Calculated properties

| Crystal | Case | Functional | Remark | Result |
|---|---|---|---|---|
| elementary step CH<sub>3</sub>N(CH<sub>2</sub>)CH<sub>3</sub>* + * → CH<sub>3</sub>N(CH<sub>2</sub>)CH<sub>2</sub>* + H* on Mo(110) | - | r2SCAN+rVV10//rev-vdW-DF2 | the same calculation in rev-vdW-DF2 missed its lab check | E<sub>a</sub> from the adsorbed reactant 0.65 eV |
| Pt(111)-mediated dissociation AlH(N(CH<sub>3</sub>)<sub>3</sub>)_ad → Al(N(CH<sub>3</sub>)<sub>3</sub>)_ad + H_ad | - | optB88-vdW//rev-vdW-DF2 | the same calculation in rev-vdW-DF2 missed its lab check; a pose with a barely broken bond is lower; the saddle is mainly another motion than the bond's breaking | E<sub>a</sub> from the adsorbed reactant 0.04 eV |
| C–O bond scission in CO* to give C* + O* on the Ru(10-15) surface precovered with 8.9 CO/nm² | 1.35 nm² cell | RPBE//rev-vdW-DF2 | the layer rearranges into a higher form than its reference, and a lower one may exist; the search may have missed a lower arrangement of the layer | E<sub>a</sub> from the adsorbed reactant 1.15 eV; E<sub>a</sub>,rev (from separately adsorbed products) 1.14 eV; ΔE<sub>TS</sub> relative to the clean surface (gas-phase reference for both) 1.09 eV |
| CNH* → CN* + H* on the Si/Ti-terminated C54-TiSi<sub>2</sub>(131) surface (lattice parameters a < b < c) | - | rev-vdW-DF2 | this method missed its lab check | E<sub>a</sub> from the adsorbed reactant 1.04 eV |
| dissociation of adsorbed CHNH into adsorbed CNH and H on the Co/Si-terminated CoSi(100) surface | - | RPBE//rev-vdW-DF2 | - | E<sub>a</sub> from the adsorbed reactant 0.85 eV |
| elementary step WO<sub>2</sub>I<sub>2</sub>* + * → WOI<sub>2</sub>* + O* on W(110) | - | optB88-vdW//rev-vdW-DF2 | the same calculation in rev-vdW-DF2 missed its lab check | E<sub>a</sub> from the adsorbed reactant 0.65 eV; energy of the activated complex relative to the reactant in the gas phase -4.63 eV |
| the reaction Pt(CH3)2* → Pt(CH3)* + CH3* on Si-terminated PtSi(011) (axes b < a < c) | - | r2SCAN+rVV10//rev-vdW-DF2 | the same calculation in rev-vdW-DF2 missed its lab check; a pose with a barely broken bond is lower; the barrier may be too low, as DFT didn't follow the whole path; an earlier saddle may be higher; the top lies below the separated reactants or products | E<sub>a</sub> from the adsorbed reactant -0.07 eV |
| elementary step CHCHCHCHCHCH* + * → CHCHCHCHCHC* + H* on Co(0001) | - | r2SCAN+rVV10//rev-vdW-DF2 | the same calculation in rev-vdW-DF2 missed its lab check; its magnetic state may differ from rev-vdW-DF2's | E<sub>a</sub> from the adsorbed reactant 0.68 eV |
| decomposition of adsorbed Mo((CH<sub>3</sub>)<sub>3</sub>CN) to an adsorbed Mo atom and adsorbed (CH<sub>3</sub>)<sub>3</sub>CN on the Si-terminated (110) surface of Mo<sub>3</sub>Si | - | rev-vdW-DF2 | this method missed its lab check | E<sub>a</sub> from the adsorbed reactant 1.10 eV |
| (CH3)2NNH2* → N(CH3)2* + NH2* on Ir(111) precovered with 11.6 F atoms/nm² | in-plane cell area 1.03 nm² | rev-vdW-DF2 | this method missed its lab check on clean surfaces' barriers | E<sub>a</sub> from the adsorbed reactant 0.83 eV; ΔE<sub>TS</sub> relative to the clean surface (gas-phase reference for both) -1.46 eV |
| elementary step CH<sub>2</sub>CHCHCH<sub>2</sub>* + * → CH<sub>2</sub>CHCHCH* + H* on Rh(111) | - | rev-vdW-DF2 | this method missed its lab check | E<sub>a</sub> from the adsorbed reactant 0.50 eV; energy of the activated complex relative to the reactant in the gas phase -1.82 eV |
| the reaction CH3C(CH2)OH* → CH3C(CH)OH* + H* on Cu(111) | - | rev-vdW-DF2 | this method missed its lab check | E<sub>a</sub> from the adsorbed reactant 1.29 eV; energy of the activated complex relative to the reactant in the gas phase 0.68 eV |
| reaction Hacac* → acac* + H* on Sc/Si-terminated ScSi(010) (axes c < a < b) | Hacac: acetylacetone (enol), acac: acetylacetonate | optB88-vdW//rev-vdW-DF2 | the same calculation in rev-vdW-DF2 missed its lab check; the program warned about an electronic state | E<sub>a</sub> from the adsorbed reactant 0.79 eV; energy of the activated complex relative to the reactant in the gas phase -2.15 eV |
| cleavage of the bond between Al and CH<sub>3</sub>CH(CH<sub>2</sub>)CH<sub>3</sub> in CpAl(CH<sub>3</sub>CH(CH<sub>2</sub>)CH<sub>3</sub>)2* yielding CpAl(CH<sub>3</sub>CH(CH<sub>2</sub>)CH<sub>3</sub>)* + CH<sub>3</sub>CH(CH<sub>2</sub>)CH<sub>3</sub>* on the Al/Ni-terminated NiAl(110) slab | - | optB88-vdW//rev-vdW-DF2 | the same calculation in rev-vdW-DF2 missed its lab check; the saddle has no imaginary mode on a rigid slab | E<sub>a</sub> from the adsorbed reactant 0.06 eV; energy of the activated complex relative to the reactant in the gas phase -1.15 eV |
| elementary step CH<sub>3</sub>I* + * → CH<sub>3</sub>* + I* on Ni(111) | - | rev-vdW-DF2 | this method missed its lab check | E<sub>a</sub> from the adsorbed reactant 0.51 eV; energy of the activated complex relative to the reactant in the gas phase -0.46 eV |
| SiClCH2CHCH2* -> SiCH2CHCH2* + Cl* on δ-Ni2Si(100) with Ni termination, in the b < a < c setting | - | rev-vdW-DF2 | this method missed its lab check | E<sub>a</sub> from the adsorbed reactant 0.30 eV |